First-principles data

CsGaSb4 in Pnma, wavelength: 670, thickness: 2000, diameter: 20, bias: 3, gap: HSE06, bands: semilocal by HSE06, with r2SCAN's spin-orbit correction => computed energy gap of the photodiode's absorbing layer 0.78 eV
P3Pd2S in C2/c, wavelength: 630, thickness: 600, diameter: 10, bias: 0.5, gap: HSE06, bands: semilocal by HSE06, with r2SCAN's spin-orbit correction => computed energy gap of the photodiode's absorbing layer 1.47 eV